- an interstitial O2 molecule in amorphous InGaZnO4 of low density (5.24 g/cm³), at a site beside a void where it rests at charge 0 as a triplet O2 molecule, with O bonded to no metal, and O bonded to no metal: HSE06 (remark: a learned potential made the glass; not checked against measurements, and a related check on crystals missed; one site in one model) correlation energy U including structural relaxation -0.10 eV
- H interstitial near the nitrided SiO2/4H-SiC interface on the polar faces, 1.5 Å into the amorphous SiO2 from interface 1, the Si face, (0001), of 4H-SiC against nitrided SiO2, bonded to 1 C at charge +2, bonded to 1 C at charge -1: TASK (remark: one site in one model; includes a wider rearrangement of the stack; not converged with the cell's size; the same calculation in HSE06 missed its lab check) spacing of the (q/q−1) and (q+1/q) charge transition levels, U_eff = ε(q/q−1) − ε(q+1/q), at q = +1 1.68 eV, spacing of the (q/q−1) and (q+1/q) charge transition levels, U_eff = ε(q/q−1) − ε(q+1/q), at q = 0 1.37 eV
- nitrogen substituting for oxygen in amorphous indium gallium zinc oxide (In:Ga:Zn = 2:1:1), O site with Ga–O = 1.87 Å and In–O = 2.05, 2.14 Å before defect formation: HSE06 (remark: a learned potential made the glass; not checked against measurements, and a related check on crystals missed; a single hole may be bound too weakly; one site in one model) correlation energy U including structural relaxation 0.94 eV
- amorphous In-Ga-O (In:Ga = 3:1) containing one interstitial O2 molecule, next to a void, where at charge 0 it settles as molecular O2 in the triplet state, both O atoms lacking bonds to metal cations: DD-PBE0 (remark: a learned potential made the glass; not checked against measurements, and a related check on crystals missed; one site in one model) correlation energy U including structural relaxation -0.26 eV
- self-trapped holes (a peroxide at charge +2) in amorphous Ga-Zn oxide (Ga:Zn = 2:1), on atoms within a few Å of an O site at the top of the valence band, originally bonded to Ga at 1.85 Å, Zn at 1.91 Å, Zn at 1.94 Å: HSE06 (remark: a learned potential made the glass; not checked against measurements, and a related check on crystals missed; a single hole may be bound too weakly; one site in one model) correlation energy U including structural relaxation -0.78 eV
- interstitial O in non-crystalline In-Ga oxide of metal ratio In:Ga = 1:1, at a site where it rests at charge 0 as a peroxide ion, with O bonded to Ga at 1.92 Å, Ga at 2.08 Å, In at 2.56 Å, and O bonded to Ga at 2.07 Å, In at 2.12 Å: HSE06 (remark: a learned potential made the glass; not checked against measurements, and a related check on crystals missed; a single hole may be bound too weakly; one site in one model) correlation energy U including structural relaxation -0.32 eV
- an O vacancy near the interface of SiO2 on Si3N4, 0.4 Å into the amorphous SiO2 from interface 1, at a site bonded to 2 Si: r²SCAN (remark: one site in one model; the carrier is trapped on other atoms nearby; the same calculation in HSE06 missed its lab check) spacing of the (q/q−1) and (q+1/q) charge transition levels, U_eff = ε(q/q−1) − ε(q+1/q), at q = 0 3.45 eV, spacing of the (q/q−1) and (q+1/q) charge transition levels, U_eff = ε(q/q−1) − ε(q+1/q), at q = -1 0.70 eV
- H_i near the SiO2/Si0.75Ge0.25(110) interface, Si0.75Ge0.25 strained to Si, 5.2 Å from interface 2 in a-SiO2, bonded to 1 O for q = +1 and to 1 Si for q = -1: HSE06 (remark: one site in one model; its depth differs with its charge; this method missed its lab check) spacing of the (q/q−1) and (q+1/q) charge transition levels, U_eff = ε(q/q−1) − ε(q+1/q), at q = 0 -1.34 eV
- H_i near the a-ZrO2/a-Al2O3 interface, 5.8 Å from interface 2 in a-ZrO2, bonded to 1 O for q = +1 and to 2 Zr for q = -1: r²SCAN (remark: one site in one model; the H stays a proton, with its electrons on the stack's own atoms; the same calculation in HSE06 missed its lab check) spacing of the (q/q−1) and (q+1/q) charge transition levels, U_eff = ε(q/q−1) − ε(q+1/q), at q = 0 -1.26 eV
- self-trapped holes (a peroxide at charge +2) in amorphous In-Zn oxide (In:Zn = 1:2), on atoms within a few Å of an O site at the top of the valence band, originally bonded to Zn at 1.89 Å, Zn at 2.00 Å, In at 2.17 Å, In at 2.51 Å: r²SCAN (remark: a learned potential made the glass; not checked against measurements, and a related check on crystals missed; a single hole may be bound too weakly; one site in one model; includes a lasting rearrangement of the glass; the holes would rather be in the valence band) correlation energy U including structural relaxation 0.26 eV
- silicon monovacancy near the interface of SiO2 with the (110) face of silicon, depth 6.7 Å in Si (interface 1), site coordinated by 4 Si: r²SCAN (remark: one site in one model; the same calculation in HSE06 missed its lab check) spacing of the (q/q−1) and (q+1/q) charge transition levels, U_eff = ε(q/q−1) − ε(q+1/q), at q = 0 0.43 eV
- substitutional N on the O site in amorphous In-Zn-O (In:Zn = 1:3), O site originally coordinated by three Zn at 1.95, 1.99 and 2.04 Å and one In at 2.08 Å: HSE06 (relaxed in HSE06) (remark: a learned potential made the glass; not checked against measurements, and a related check on crystals missed; one site in one model; may include the glass's own relaxation) correlation energy U including structural relaxation -0.38 eV
- amorphous Ga-Zn-O (Ga:Zn = 1:2) containing one interstitial O2 molecule, next to a void, where at charge 0 it settles as molecular O2 in the triplet state, both O atoms lacking bonds to metal cations: r²SCAN (remark: a learned potential made the glass; not checked against measurements, and a related check on crystals missed; one site in one model; includes a lasting rearrangement of the glass) correlation energy U including structural relaxation -0.16 eV
- hydrogen at an interstitial site near the junction of monoclinic-phase HfO2(001) and amorphous SiO2, 2.3 Å from interface 2 on the monoclinic HfO2 side, bound to 1 O in charge state +1 and 2 Hf in charge state -1: TASK (remark: one site in one model; its depth differs with its charge; the same calculation in HSE06 missed its lab check) spacing of the (q/q−1) and (q+1/q) charge transition levels, U_eff = ε(q/q−1) − ε(q+1/q), at q = 0 -4.47 eV
- an O vacancy near the interface of amorphous Al2O3 on amorphous InGa3Zn2O8, 3.0 Å into the amorphous Al2O3 from interface 1, at a site bonded to 3 Al: HSE06 (remark: one site in one model; a nearby site is lower; a lower state of another sort isn't counted; a lower structure may be missing; this method missed its lab check) spacing of the (q/q−1) and (q+1/q) charge transition levels, U_eff = ε(q/q−1) − ε(q+1/q), at q = +1 -0.39 eV
- interstitial O2 molecule in amorphous In-Ga-Zn oxide (In:Ga:Zn = 10:1:1), site by a void, relaxed structure for q = 0: triplet O2, r(O–In) = 2.43 Å at one end, no O–metal bond at the other: HSE06 (remark: a learned potential made the glass; not checked against measurements, and a related check on crystals missed; one site in one model) correlation energy U including structural relaxation 0.32 eV